Simulation summary

Compound, Space group, Functional, Remark, Result
Ca2Hf7O16, R-3, "an optimally tuned hybrid (PBE-based, with a spin-orbit correction)", -, calculated lowest direct band gap minus fundamental band gap from the optimally tuned hybrid 0.03 eV
Rb2AgPS4, P-1, "an optimally tuned hybrid (PBE-based, with a spin-orbit correction)", -, calculated lowest direct band gap minus fundamental band gap from the optimally tuned hybrid 0.07 eV
Mg2CdSeS2, Cmc2_1, "an optimally tuned hybrid (PBE-based, with a spin-orbit correction)", -, calculated lowest direct band gap minus fundamental band gap from the optimally tuned hybrid 0.00 eV
Zn3P2S8, P-4n2, "an optimally tuned hybrid (PBE-based, with a spin-orbit correction)", -, calculated lowest direct band gap minus fundamental band gap from the optimally tuned hybrid 0.00 eV
Lu4(Te4O10)(SO4)4, P-1, "an optimally tuned hybrid (PBE-based, with a spin-orbit correction)", -, calculated lowest direct band gap minus fundamental band gap from the optimally tuned hybrid 0.00 eV
orthorhombic LaGaO3, Pnma, "an optimally tuned hybrid (PBE-based, with a spin-orbit correction)", -, calculated lowest direct band gap minus fundamental band gap from the optimally tuned hybrid 0.09 eV
NdCuS2, P21/c, an optimally tuned hybrid (PBE-based), 4f levels left out, calculated lowest direct band gap minus fundamental band gap from the optimally tuned hybrid 0.00 eV; optimally tuned αSR 27.8 %; Wannier spread Ω of the orbital used for tuning 2.47 Å²
CsPrSe2, R-3m, an optimally tuned hybrid (PBE-based), 4f levels left out, calculated lowest direct band gap minus fundamental band gap from the optimally tuned hybrid 0.55 eV; optimally tuned αSR 35.3 %; Wannier spread Ω of the orbital used for tuning 2.95 Å²
YSb3S6, P2_1/m, "an optimally tuned hybrid (PBE-based, with a spin-orbit correction)", -, calculated lowest direct band gap minus fundamental band gap from the optimally tuned hybrid 0.02 eV
double perovskite Ba2YBiO6, -, "an optimally tuned hybrid (PBE-based, with a spin-orbit correction)", -, calculated lowest direct band gap minus fundamental band gap from the optimally tuned hybrid 0.00 eV
Sr2Hf3O8, C2/m, "an optimally tuned hybrid (PBE-based, with a spin-orbit correction)", -, calculated lowest direct band gap minus fundamental band gap from the optimally tuned hybrid 0.17 eV
SrCa2P2, P-3m1, "an optimally tuned hybrid (PBE-based, with a spin-orbit correction)", -, calculated lowest direct band gap minus fundamental band gap from the optimally tuned hybrid 0.41 eV
bismuth niobate, Pnna, "an optimally tuned hybrid (PBE-based, with a spin-orbit correction)", -, calculated lowest direct band gap minus fundamental band gap from the optimally tuned hybrid 0.10 eV
stannite Cu2BeSnS4, -, "an optimally tuned hybrid (PBE-based, with a spin-orbit correction)", -, calculated lowest direct band gap minus fundamental band gap from the optimally tuned hybrid 0.00 eV
Ge4Se9, Pca21, "an optimally tuned hybrid (PBE-based, with a spin-orbit correction)", -, calculated lowest direct band gap minus fundamental band gap from the optimally tuned hybrid 0.00 eV
CdAl4Sb4S, R3m, "an optimally tuned hybrid (PBE-based, with a spin-orbit correction)", -, calculated lowest direct band gap minus fundamental band gap from the optimally tuned hybrid 0.00 eV
Cu2ZnSiSe2S2, P1, "an optimally tuned hybrid (PBE-based, with a spin-orbit correction)", -, calculated lowest direct band gap minus fundamental band gap from the optimally tuned hybrid 0.00 eV